Simulation summary

When NiAl (CsCl-type) Σ7(321)[-111] STGB with Cu substituted for Ni (boundary loaded with 1.09 solute atoms per nm²) is calculated with RPBE (remark: not checked against measurements), the segregation energy relative to the equivalent site in bulk NiAl (negative if bound), most stable site is -0.28 eV.